Simulation summary

1. the fcc Ir(111) / 2 atomic planes of rock-salt TiN(001) / fcc Ir(111) junction, listed from the bottom up, matched at 16:11:16 surface cells, strained by up to 2.4%, each crystal's close-packed rows turned from the last one's by 4° then 4°, the two leads twinned: GGA-PBEsol (remark: the same calculation in r2SCAN missed its lab check; an idealized interface) adhesion strength as work of adhesion, TiN to overlying Ir 2.03 J/m^2
2. S substituting for Si at the Σ9 (221)[1-10] symmetric tilt grain boundary in fluorite CoSi2, 0.79 solute atoms/nm²: GGA-PBEsol (remark: not checked against measurements) segregation energy relative to the equivalent site in bulk CoSi2 (negative if bound), most stable site -0.72 eV
3. germanium (Ge), cobalt substitutional, ground-state configuration in each charge state: HSE ε(0/-1) − E_VBM at ΔV/V = -1.5% (hydrostatic) 0.109 eV, ε(0/-1) − E_VBM at ΔV/V = +1.5% (hydrostatic) 0.095 eV, charge transition level ε(0/-1) relative to the VBM at -2% biaxial strain in the (001) plane, most favorable defect orientation 0.111 eV, thermodynamic transition level (0/-1) relative to the valence band maximum, uniaxial stress along [110] giving +1% strain, energetically preferred orientation 0.080 eV
4. amorphous In-Ga-Zn oxide (In:Ga:Zn = 1:3:6), Ga atom (neighbours O at 1.83, 1.87 and 1.88 Å; nearest metal Ga at 2.90 Å; 4.12 Å from the defect) with the most spin in its sphere at an O vacancy holding one H (charge 0; as H on metal; the missing O was bonded to 1 Ga and 3 Zn; nearest metals Ga at 1.8 Å, Zn at 1.9 Å, Zn at 2.2 Å, Zn at 2.7 Å and Zn at 3.3 Å): HSE06 on r2SCAN geometries (remark: not checked against measurements; a learned potential made the glass; this method's Ga and In couplings were 30 to 70% too small in two measured radicals; the isotropic part lacks core polarization; this form is never the stable one in HSE06) ⁶⁹Ga Fermi-contact hyperfine constant 2553 MHz, ⁶⁹Ga principal HFCC (smallest in magnitude) 2470 MHz, ⁶⁹Ga hyperfine coupling A_yy (intermediate-magnitude principal value) 2471 MHz, gallium-69 principal hyperfine parameter A of largest magnitude 2718 MHz
5. amorphous SiO2 with 4.1 OH per nm², reaction O-H* + Ru(acac)2(CO)2 → O-Ru(acac)(CO)2* + Hacac (Ru(acac)2(CO)2 = bis(acetylacetonato)dicarbonylruthenium), 1.45 nm² cell, gas at 10 Pa: transition-state theory on ωB97M-V//r2SCAN+rVV10 (remark: not checked against measurements; one patch of a glass that a learned potential made; the slab has a lower form) Arrhenius activation energy for desorption of the gaseous product at 250 °C 1.93 eV, 250 °C desorption rate constant of the gaseous product, as log10(k/s⁻¹) 0.3
6. amorphous ZrO2 film on amorphous Al2O3, O atom (bonded to 3 Al at 1.75 to 2.04 Å; 3.5 Å from the defect's centre; 3.3 Å into the amorphous Al2O3 from the interface) at interstitial H (charge -1; 2.0 Å into the amorphous Al2O3 from the interface) in a stack: PBEsol ΔSCF on HSE06 geometries (remark: atoms' shifts narrowly missed their lab check; one small model of the interface; includes a wider rearrangement of the stack; includes this model's interface dipole) O 1s binding energy shift relative to the average inside the defect-free amorphous ZrO2 0.47 eV, O 1s core-level shift in the initial-state approximation, relative to the average for atoms inside the amorphous ZrO2 in the absence of the defect -0.74 eV, O 1s binding energy shift arising from final-state effects, relative to the average line inside the amorphous ZrO2 in the absence of the defect 1.21 eV
7. Ni(100) slab, initially bare, with H surface coverage of 16.7 atoms per square nanometre, periodic surface cell, 0.96 nm² in area: RPBE//r2SCAN+rVV10 (remark: its electronic state is in doubt; r2SCAN+rVV10 missed its lab check on level shifts) work function Φ 4.82 eV, shift in work function (ΔΦ) caused by the surface modification 0.04 eV
8. indium gallium zinc oxide (ZnInGaO4) (space group R3m, rhombohedral), platinum at an interstitial site: HSE (remark: a lower state may be missing; spin-orbit coupling matters here, and is left out; less sure for a partly filled d or f shell; the host's gap may be too narrow; this method missed its lab check) E(+2/+4) - E_VBM 0.90 eV, E_CBM - E(+2/+4) 2.14 eV